Li₂Mg₂Hf₃N₆ (R3̄m) was studied in r²SCAN, where its heat of formation equals -1.56 eV atom⁻¹.

Within r²SCAN, Sr₂CuRuO₆ (Cm) (remark: the magnetic order is undecided) is found to have a max. atomic moment of 1.33 Bohr magnetons and a saturation magnetization of 0.00 T.

Within HSE, GeTe₃O₈ (Ia3̄) (carriers: electrons) is found to have a smallest HSE06 direct gap between the first and second conduction bands near the band edge (up to 5 eV) of 0.06 eV.

Zr₂Si₂AsS (P4/nmm) was studied in r²SCAN, where its mass per unit volume equals 5.44 g/cc, its E_hull (compound itself excluded from the hull) equals 25 meV atom⁻¹, its E_coh equals 5.52 eV atom⁻¹ and its Fermi-level density of states equals 0.19 per eV per atom.